DFT results

Co3CeB2 [P6/mmm, No. 191] by DFT (r2SCAN) → field gradient Vzz (Co) -1.71 ×10²¹ V/m², field gradient's asymmetry (Co) 0.14, quadrupole coupling size (Co) 17.4 MHz, highest NQR line (Co) 3.72 MHz, field gradient Vzz (B) -0.06 ×10²¹ V/m², field gradient's asymmetry (B) 0.94
Al4La17Si9N33 [F-43m, No. 216] by DFT (r2SCAN) → field gradient Vzz (Al) 1.02 ×10²¹ V/m², field gradient's asymmetry (Al) 0.00, quadrupole coupling size (Al) 3.61 MHz, highest NQR line (Al) 1.08 MHz
In4Pd2Ir [I4/mmm, No. 139] by DFT (r2SCAN) → field gradient Vzz (Pd) -2.62 ×10²¹ V/m², field gradient's asymmetry (Pd) 0.88, quadrupole coupling size (Pd) 41.8 MHz, highest NQR line (Pd) 11.3 MHz, field gradient Vzz (In) 16.0 ×10²¹ V/m², field gradient's asymmetry (In) 0.61
AuUP2O8 [C2/m, No. 12] by r2SCAN+U → field gradient Vzz (P) -3.48 ×10²¹ V/m², field gradient's asymmetry (P) 0.33
K4RbCs3I8 [R-3m, No. 166] by r2SCAN+rVV10 → field gradient Vzz (Cs) -2.49 ×10²¹ V/m², field gradient's asymmetry (Cs) 0.45, quadrupole coupling size (Cs) 0.206 MHz, highest NQR line (Cs) 0.043 MHz, field gradient Vzz (Rb) -1.33 ×10²¹ V/m², field gradient's asymmetry (Rb) 0.00
Ni3Co2 [R-3m, No. 166] by DFT (r2SCAN) → field gradient Vzz (Co) 3.00 ×10²¹ V/m², field gradient's asymmetry (Co) 0.00, quadrupole coupling size (Co) 30.5 MHz, highest NQR line (Co) 6.53 MHz
In3Ag2Sc3 [P-62m, No. 189] by DFT (r2SCAN) → field gradient Vzz (Sc) 1.86 ×10²¹ V/m², field gradient's asymmetry (Sc) 0.70, quadrupole coupling size (Sc) 9.87 MHz, highest NQR line (Sc) 2.00 MHz, field gradient Vzz (Ag) 1.48 ×10²¹ V/m², field gradient's asymmetry (Ag) 0.00
GaY8Te4S3 [R-3m, No. 166] by r2SCAN+rVV10 → field gradient Vzz (Ga) -0.12 ×10²¹ V/m², field gradient's asymmetry (Ga) 0.00, quadrupole coupling size (Ga) 0.479 MHz, highest NQR line (Ga) 0.239 MHz, field gradient Vzz (S) 0.92 ×10²¹ V/m², field gradient's asymmetry (S) 0.67
Zn2MgLaSi2 [P-3m1, No. 164] by DFT (r2SCAN) → field gradient Vzz (La) -0.77 ×10²¹ V/m², field gradient's asymmetry (La) 0.00, quadrupole coupling size (La) 3.83 MHz, highest NQR line (La) 0.821 MHz, field gradient Vzz (Mg) -0.36 ×10²¹ V/m², field gradient's asymmetry (Mg) 0.00
PtSrSb2 [P2_1/m, No. 11] by r2SCAN+rVV10 → field gradient Vzz (Sr) 0.57 ×10²¹ V/m², field gradient's asymmetry (Sr) 0.91, quadrupole coupling size (Sr) 4.21 MHz, highest NQR line (Sr) 0.652 MHz
Mg4La3Ge4 [Immm, No. 71] by DFT (r2SCAN) → field gradient Vzz (Mg) -0.80 ×10²¹ V/m², field gradient's asymmetry (Mg) 0.18, quadrupole coupling size (Mg) 3.83 MHz, highest NQR line (Mg) 1.14 MHz
PdOsLu2 [P4/mmm, No. 123] by DFT (r2SCAN) → field gradient Vzz (Lu) 5.32 ×10²¹ V/m², field gradient's asymmetry (Lu) 0.00, quadrupole coupling size (Lu) 449 MHz, highest NQR line (Lu) 96.1 MHz, field gradient Vzz (Pd) -6.66 ×10²¹ V/m², field gradient's asymmetry (Pd) 0.00
MnMgB4 [Cmmm, No. 65] by DFT (r2SCAN) → field gradient Vzz (Mg) 0.41 ×10²¹ V/m², field gradient's asymmetry (Mg) 0.06, quadrupole coupling size (Mg) 1.95 MHz, highest NQR line (Mg) 0.584 MHz, field gradient Vzz (Mn) 4.40 ×10²¹ V/m², field gradient's asymmetry (Mn) 0.25
NpCuBiO6 [Cc, No. 9] by r2SCAN+U → field gradient Vzz (Bi) 8.34 ×10²¹ V/m², field gradient's asymmetry (Bi) 0.64, quadrupole coupling size (Bi) 85.1 MHz, highest NQR line (Bi) 13.7 MHz, field gradient Vzz (Cu) -17.6 ×10²¹ V/m², field gradient's asymmetry (Cu) 0.05
Mg2SrBr6 [P-31m, No. 162] by r2SCAN+rVV10 → field gradient Vzz (Sr) -0.92 ×10²¹ V/m², field gradient's asymmetry (Sr) 0.00, quadrupole coupling size (Sr) 6.81 MHz, highest NQR line (Sr) 1.13 MHz, field gradient Vzz (Mg) 0.02 ×10²¹ V/m², field gradient's asymmetry (Mg) 0.00
La2Ca2Sb2N [I4/mmm, No. 139] by r2SCAN+rVV10 → field gradient Vzz (N) 0.34 ×10²¹ V/m², field gradient's asymmetry (N) 0.00, quadrupole coupling size (N) 0.168 MHz, highest NQR line (N) 0.126 MHz
SnCdPbBr6 [P4_2nm, No. 102] by r2SCAN+rVV10 → field gradient Vzz (Pb) -5.34 ×10²¹ V/m², field gradient's asymmetry (Pb) 0.20, field gradient Vzz (Cd) -1.21 ×10²¹ V/m², field gradient's asymmetry (Cd) 0.10, field gradient Vzz (Sn) -2.14 ×10²¹ V/m², field gradient's asymmetry (Sn) 0.16
Sr3PbH2 [Cmcm] by r2SCAN+rVV10 → field gradient Vzz (Pb) -18.3 ×10²¹ V/m², field gradient's asymmetry (Pb) 0.07, field gradient Vzz (H) -0.022 ×10²¹ V/m², field gradient's asymmetry (H) 0.51, quadrupole coupling size (H) 0.0015 MHz, highest NQR line (H) 0.0014 MHz
Nb2Co21B6 [Fm-3m] by DFT (r2SCAN) → field gradient Vzz (Nb) 0.00 ×10²¹ V/m², field gradient Vzz (B) 0.35 ×10²¹ V/m², field gradient's asymmetry (B) 0.00, quadrupole coupling size (B) 0.345 MHz, highest NQR line (B) 0.173 MHz
CuS2 [Pnnm] by DFT (r2SCAN) → field gradient Vzz (Cu) -1.42 ×10²¹ V/m², field gradient's asymmetry (Cu) 0.16, quadrupole coupling size (Cu) 7.57 MHz, highest NQR line (Cu) 3.80 MHz, field gradient Vzz (S) 18.1 ×10²¹ V/m², field gradient's asymmetry (S) 0.16
SnClF (stannous chlorofluoride) [Pnma, No. 62] by r2SCAN+rVV10 → field gradient Vzz (Sn) -19.3 ×10²¹ V/m², field gradient's asymmetry (Sn) 0.26, field gradient Vzz (Cl) 9.64 ×10²¹ V/m², field gradient's asymmetry (Cl) 0.02, quadrupole coupling size (Cl) 19.1 MHz, highest NQR line (Cl) 9.53 MHz
Pt9Fe2Mg [P4/mmm, No. 123] by DFT (r2SCAN) → field gradient Vzz (Mg) 0.16 ×10²¹ V/m², field gradient's asymmetry (Mg) 0.00, quadrupole coupling size (Mg) 0.781 MHz, highest NQR line (Mg) 0.234 MHz, field gradient Vzz (Fe) 0.53 ×10²¹ V/m², field gradient's asymmetry (Fe) 0.00
C16H14Cu2I2N4S2 [P2_1/c, No. 14] by r2SCAN+rVV10 → field gradient Vzz (Cu) 8.29 ×10²¹ V/m², field gradient's asymmetry (Cu) 0.85, quadrupole coupling size (Cu) 44.1 MHz, highest NQR line (Cu) 24.6 MHz, field gradient Vzz (S) -20.9 ×10²¹ V/m², field gradient's asymmetry (S) 0.85
Al4Ga4Zn [I4/mmm, No. 139] by DFT (r2SCAN) → field gradient Vzz (Zn) -1.23 ×10²¹ V/m², field gradient's asymmetry (Zn) 0.00, quadrupole coupling size (Zn) 3.62 MHz, highest NQR line (Zn) 1.09 MHz, field gradient Vzz (Ga) 1.47 ×10²¹ V/m², field gradient's asymmetry (Ga) 0.35
Ga4IrRhLa2 [Amm2, No. 38] by DFT (r2SCAN) → field gradient Vzz (Rh) 11.6 ×10²¹ V/m², field gradient's asymmetry (Rh) 0.19
Ag3PdSr3 [C2/m, No. 12] by DFT (r2SCAN) → field gradient Vzz (Pd) 6.17 ×10²¹ V/m², field gradient's asymmetry (Pd) 0.63, quadrupole coupling size (Pd) 98.4 MHz, highest NQR line (Pd) 27.7 MHz
LaK2Br5 [Pnma, No. 62] by r2SCAN+rVV10 → field gradient Vzz (K) 0.75 ×10²¹ V/m², field gradient's asymmetry (K) 0.90, quadrupole coupling size (K) 1.10 MHz, highest NQR line (K) 0.620 MHz, field gradient Vzz (La) -5.28 ×10²¹ V/m², field gradient's asymmetry (La) 0.92
CaSeBr [C2/m, No. 12] by r2SCAN+rVV10 → field gradient Vzz (Ca) 0.60 ×10²¹ V/m², field gradient's asymmetry (Ca) 0.75, quadrupole coupling size (Ca) 0.589 MHz, highest NQR line (Ca) 0.119 MHz, field gradient Vzz (Se) 60.3 ×10²¹ V/m², field gradient's asymmetry (Se) 0.05
AlInCu2Ni2Ti2 [P-4m2, No. 115] by DFT (r2SCAN) → field gradient Vzz (Ni) 1.21 ×10²¹ V/m², field gradient's asymmetry (Ni) 0.58, quadrupole coupling size (Ni) 4.74 MHz, highest NQR line (Ni) 2.50 MHz, field gradient Vzz (Cu) 1.07 ×10²¹ V/m², field gradient's asymmetry (Cu) 0.56
CH7F5N6O2S [P-1, No. 2] by r2SCAN+rVV10 → field gradient Vzz (C) 2.59 ×10²¹ V/m², field gradient's asymmetry (C) 0.08, field gradient Vzz (S) -6.90 ×10²¹ V/m², field gradient's asymmetry (S) 0.06, quadrupole coupling size (S) 11.6 MHz, highest NQR line (S) 5.80 MHz
Pu3KRb4O12 [I4/m, No. 87] by r2SCAN+U → field gradient Vzz (Rb) 4.51 ×10²¹ V/m², field gradient's asymmetry (Rb) 0.15, quadrupole coupling size (Rb) 14.5 MHz, highest NQR line (Rb) 7.30 MHz, field gradient Vzz (K) -0.43 ×10²¹ V/m², field gradient's asymmetry (K) 0.00
AlNi2ScY [Imm2, No. 44] by DFT (r2SCAN) → field gradient Vzz (Ni) 4.95 ×10²¹ V/m², field gradient's asymmetry (Ni) 0.04, quadrupole coupling size (Ni) 19.4 MHz, highest NQR line (Ni) 9.70 MHz, field gradient Vzz (Al) 2.36 ×10²¹ V/m², field gradient's asymmetry (Al) 0.58